Calculated properties

Within r2SCAN, Fe$_7$Co$_2$ (P$\bar{3}$m1, No. 164) is found to have an atomic volume of 11 Å3/atom.
Zr$_2$Sb (I4/mmm, No. 139) was studied in r2SCAN+rVV10, where its surface energy of the most stable facet and termination equals 1.30 J/m² and its work function ϕ of the energetically favoured termination of the easiest-to-form crystal face equals 4.32 eV.
As measured, Hf (P63/mmc) has a band gap of 0 eV (hcp, a metal, no gap). Within HSE06, hcp Hf is found to have a calculated E$_g$ of 0.0 eV.
Within r2SCAN, Sr$_6$In$_2$N (Fm$\bar{3}$m, No. 225) is found to have a mass per unit volume of 4.12 g/cm^3, a decomposition energy ΔE$_d$ (compound minus competing phases) of -1 meV per atom, a crystal binding energy relative to isolated atoms of 2.79 eV per atom and a density of states at the Fermi level of 0.56 per eV per atom.